- Cd₂YSbO₆ [R3]: r2SCAN (remark: without LO-TO splitting) highest zone-center phonon 711 cm⁻¹
- SrLaIr [Cmcm]: MACE-MPA-0 (machine-learned potential) volume 34 Å³ per atom
- Zn₆SeTe₅ [P4̄m2]: PBEsol (remark: without LO-TO splitting) highest zone-center phonon 210 cm⁻¹
- Ca₂Al₂Se₅ [P3̄m1]: LDA volume 25 Å³ per atom
- InGa₃As₄ [Amm2]: HSE06 calculated smallest direct gap 0.848 eV; vs measured: In0.25Ga0.75As (alloy, F-43m): band gap 1.18 eV (film, strained on GaAs, optical measurement)
- Ca₂PdH₄ [I4/mmm]: WC lowest optical phonon at the zone centre (negative if imaginary) 125.4 cm⁻¹
- Au₃Sn [Pmmn]: PET-OMAD-S (machine-learned potential) bulk modulus 117 GPa
- SrCaS6 [P-4]: AM05 volume 21 Å³ per atom